crystal, space group, case, experimental value, theory, remark, result
Ni12AlGaSi2, I4/mmm, -, -, DFT-LDA, -, calculated bandgap energy 0.00 eV
Pd2Cu3, R-3m, "(10-11) facet, slab thickness = 7.0 Å", -, PET-OMat-S (machine-learned potential), -, surface formation energy 1.55 J/m2
BAlAsSb, P3m1, "(11-20) facet, slab thickness = 7.5 Å", -, DFT-LDA, -, EA 4.51 eV
fcc Pt, -, "neutral H at an interstitial site, supercell size: 27 atoms", -, MS2, -, D(E) averaged from about 0.4 eV below to about 0.4 eV above E_F 1.448 states/eV per atom
NiGa2S4, -, "In-for-Ga substitution in a sheet, 1 in every 8 substituted", -, GGA-PBE, not the ground state, E_vac − E_VBM 4.52 eV
TiNbGe4, F222, "(110) surface, 6.5 Å film", -, r²SCAN, -, surface formation energy 1.36 J/m2
ordered Ge0.25Si0.75O2, P2/m, -, -, PBE0@PBE, -, calculated max. energy gap near E_F 6.268 eV; calculated electronic gap between occupied and empty levels 6.268 eV
PbSn3O8, Cmmm, "neutral O-site vacancy (site 2 of 3), 24-atom supercell, elemental reference states", -, PBE+D3, doubtful: it includes the strain energy of another functional's geometry, defect formation energy 2.27 eV
Al5GaP3As3, P31m, -, -, GGA-PBE, -, volume 22.2 Å^3/atom
alpha-Si3N4, P31c, "neutral Si interstitial, 28-atom cell", -, PBE0@PBE, -, calculated electronic gap between occupied and empty levels 2.416 eV
zinc blende Si0.5Ge0.5, F-43m, -, "Si0.5Ge0.5 (alloy, amorphous): optical gap 1.43 eV (film, hydrogenated a-Si,Ge:H, about 50 at.% Ge, magnetron sputtered, Tauc plot)", HSE, -, calculated max. energy gap near E_F 1.154 eV; calculated electronic gap between occupied and empty levels 1.154 eV
HfNbO4, I41/a, "(001) surface, 10.4 Å film", -, WC, -, E_vac − E_F 3.80 eV
ordered Sn0.5Ge0.5, P63mc, -, -, DFT-LDA, doubtful, D(E) averaged from about 0.2 eV below to about 0.2 eV above E_F 0.048 states/eV per atom
NbMoS4, Pmma, "ultrathin sheet, layer number N = 1", -, PBE+D3(BJ), -, mean nearest-neighbour distance 2.421 Å; z_max − z_min of the atomic positions 3.135 Å; length of lattice vector a 3.245 Å; b lattice parameter 5.625 Å
NiSnO2Cl2, Pmm2, "ultrathin sheet, layer number N = 1", -, DFT-LDA, -, energy of cleavage 0.32 J/m2
Sb2SSeTe, P21/m, "(010) surface, 4.1 Å film", -, GGA-PBE, -, surface formation energy 0.16 J/m2
InGaSTe, -, sheet, -, GGA-PBEsol, doubtful, EA 3.68 eV
Si4CGe3, R3m, -, -, r²SCAN, -, D(E) averaged from about 0.4 eV below to about 0.4 eV above E_F 0.052 states/eV per atom
CuCrS2, R3m, "(11-20) facet, slab thickness = 3.5 Å", -, GGA-PBEsol, "doubtful: differences from other cells or methods may come from unequal k-meshes, smearings or other settings", largest local magnetic moment (spin contribution) 2.537 μ_B
Ru, -, "(001)-oriented film, thickness ≈ 9 Å, Pt substituted for the outermost Ru", -, GGA-PBE, -, E_vac − E_F 5.34 eV
lonsdaleite Si, -, "(10-10) facet, H-passivated thin film, t = 10.0 Å", -, PET-OMat-S (machine-learned potential), -, surface energy γ relative to the bulk crystal and gas-phase H2 0.081 J/m2
NbVN2, Pmm2, "Ta substituting for V, 1 in 8", -, r²SCAN, -, D(E) averaged from about 0.4 eV below to about 0.4 eV above E_F 0.138 states/eV per atom
Bi2Sb2SeTe5, Cm, "(010) facet, slab thickness = 6.4 Å", -, GGA-PBEsol, -, mean nearest-neighbour distance 2.858 Å; z_max − z_min of the slab's atomic positions 5.728 Å; minimum atomic pair distance r_min 2.572 Å
IrCoNiAl3, P4mm, "neutral Ir-on-Co antisite defect, supercell size: 24 atoms", -, GGA-PBEsol, -, D(E) averaged from about 0.4 eV below to about 0.4 eV above E_F 0.390 states/eV per atom; electron spin polarization in an energy window around E_F 5.70 %; total spin magnetic moment of the cell 1.267 μ_B; largest local magnetic moment (spin contribution) 0.460 μ_B
BiIr2NbS8, Pmn21, -, -, HSE, -, calculated bandgap energy 0.66 eV
HfZrSi2O8, I-4m2, -, -, SCAN, -, volume 10.7 Å^3/atom
TiNbGe2, Cmmm, "(010) facet, slab thickness = 7.0 Å", -, GGA-PBEsol, -, mean nearest-neighbour distance 2.610 Å; z_max − z_min of the slab's atomic positions 4.737 Å; minimum atomic pair distance r_min 2.595 Å
hcp La, P63/mmc, -, -, GGA-PBE, -, D(E) averaged from about 0.2 eV below to about 0.2 eV above E_F 1.859 states/eV per atom; average v_F 3.529 10⁵ m/s
ordered ZnS0.6Se0.4, R3m, -, -, PET-MAD-S 1.6 (machine-learned potential), -, formation enthalpy -0.95 eV atom⁻¹
ThCoSi3, I4mm, "Al substituting for Si (5-fold site), 1 in 15", -, vdW-DF-cx, -, D(E) averaged from about 0.4 eV below to about 0.4 eV above E_F 0.400 states/eV per atom
TaOs2Al, Fm-3m, "(110) surface, 8.7 Å film", -, GGA-PBEsol, -, E_vac − E_F 4.83 eV
CdHg2STe2, P3m1, "(11-20) facet, slab thickness = 9.1 Å", -, HSE, -, E_vac − E_VBM 5.72 eV